Computed values

compound, symmetry, case, method, remark, result, expt.
Mg₂ZnSSe₂, I-4m2, "point defect As_Zn, 11.1% As", WC, -, M_tot per cell 0.923 μ_B; maximum local spin moment 0.505 μ_B, -
Na2Te, Pnma, "(010) surface, 9.6 Å film", r2SCAN, -, electron affinity 2.2 eV, -
Ta₂Nb₃Mo, P-3m1, -, LDA, doubtful: it includes the strain energy of another functional's geometry, formation energy per atom 0.0 eV per atom, -
TaWSi₂C₄, P3m1, "point defect Cuᵢ⁰, 32-atom cell, from the pure elements", PET-OMat-S (machine-learned potential), -, defect formation energy 1.8 eV, -
NbRuAl₂, I-4m2, "(100) surface plane, 3.9 Å film", PBEsol, -, mean NN distance 2.558 Å; separation of the film's two opposite outermost atomic planes 2.840 Å; shortest interatomic distance d_min 2.546 Å, -
copper indium diselenide, P3m1, under +1% of biaxial strain in the (0001) plane (on the ordered crystal's own axes), r2SCAN+D3(BJ), -, calculated HOMO-LUMO energy gap ΔEHL 0.000 eV, -
wurtzite zinc selenide, -, "(10-10) surface plane, 10.3 Å film", HSE06@PBE, -, electron affinity 3.5 eV, ZnSe (F-43m): electron affinity 4.06 eV
LiRh2As, Fm-3m, -, PBEsol, -, volume 13 A^3/atom, -